DFT results

DFT-r2SCAN run on tetragonal Cu₂ZnZrS₄ (I-42m) (remark: signs depend on the cell's orientation) finished: second-order nonlinear coefficient d14 = 38.5 pm/V
DFT-r2SCAN run on Bi14WO24 (P1) (remark: signs depend on the cell's orientation) finished: second-order nonlinear coefficient d22 = -0.39 pm/V, second-order nonlinear coefficient d11 = 0.30 pm/V, second-order nonlinear coefficient d14 = -0.08 pm/V, second-order nonlinear coefficient d23 = -0.03 pm/V
DFT-r2SCAN run on orthorhombic aluminum orthovanadate (C222₁) (remark: signs depend on the cell's orientation) finished: second-order nonlinear coefficient d14 = 2.75 pm/V
DFT-r2SCAN run on triclinic arsenic oxytrifluoride (P1) (remark: signs depend on the cell's orientation) finished: second-order nonlinear coefficient d23 = -0.07 pm/V, second-order nonlinear coefficient d32 = -0.07 pm/V, second-order nonlinear coefficient d12 = -0.05 pm/V, second-order nonlinear coefficient d14 = 0.03 pm/V
DFT-r2SCAN run on monoclinic Bi₁₄Mo₅O₃₆ (C2) (remark: signs depend on the cell's orientation) finished: second-order nonlinear coefficient d23 = -1.46 pm/V, second-order nonlinear coefficient d22 = -0.98 pm/V, second-order nonlinear coefficient d14 = 0.62 pm/V, second-order nonlinear coefficient d16 = 0.23 pm/V
DFT-r2SCAN run on orthorhombic Y₂MgS₄ (Cmc2₁) (remark: signs depend on the cell's orientation) finished: second-order nonlinear coefficient d31 = 6.58 pm/V, second-order nonlinear coefficient d33 = -1.57 pm/V, second-order nonlinear coefficient d32 = -1.11 pm/V
DFT-r2SCAN run on CaZnOS (Cmc21) (remark: signs depend on the cell's orientation) finished: second-order nonlinear coefficient d33 = 2.51 pm/V, second-order nonlinear coefficient d31 = -1.14 pm/V, second-order nonlinear coefficient d32 = -0.06 pm/V
DFT-r2SCAN run on monoclinic InSnF₃ (Cm) (remark: signs depend on the cell's orientation) finished: second-order nonlinear coefficient d12 = 11.1 pm/V, second-order nonlinear coefficient d32 = -7.61 pm/V, second-order nonlinear coefficient d33 = 6.71 pm/V, second-order nonlinear coefficient d13 = 5.04 pm/V, second-order nonlinear coefficient d31 = -2.20 pm/V, second-order nonlinear coefficient d11 = -0.63 pm/V